DFT results

When KLiCu2Br4 in I222 is calculated with optB88-vdW, the hole mass (harmonic mean over directions) is 1.033 m_e.

We ran DFT-r2SCAN on Ga3InN4 in R3m and found that its density is 6.368 g/cm³, its mean distance to the nearest neighbour is 1.960 Å, its lattice constant a is 3.263 Å, its lattice constant c is 32.24 Å and its mean distance from the In site to its 4 nearest neighbours is 2.106 Å.

We ran PBEsol+DMFT on orthorhombic Ti3Fe6InGa2 in Immm and found that its largest lasting moment of a d shell in the paramagnet is 0.546 μB, its largest instantaneous moment of a d shell is 1.794 μB and its mass enhancement of the quasiparticles is 1.620.

When trigonal In2Ga2PAs3 in P3m1 (at p = 6 GPa) is calculated with WC (remark: doubtful: the gap is so narrow that the bands may be crossed or inverted), the calculated band gap is 0.03 eV.

When monoclinic Mg2ZnAl6 in C2/m is calculated with HISS, the density of states within about 0.2 eV of the Fermi level is 0.292 states/eV per atom.

When cubic Rb2LiAsF6 in Fm-3m is calculated with DFT-r2SCAN (remark: without LO-TO splitting), the highest zone-center phonon is 468 cm-1.

When InGa2Al3Sb6 in P3m1 (+2% biaxial strain in the (11-20) plane) is calculated with DFT-HSE06, the calculated band gap is 0.50 eV.

We ran PBEsol+D3(BJ) on monoclinic Ba4CuAuO4Cl2 in C2/m (remark: doubtful) and found that its hole mass (harmonic mean over directions) is 8.401 m_e.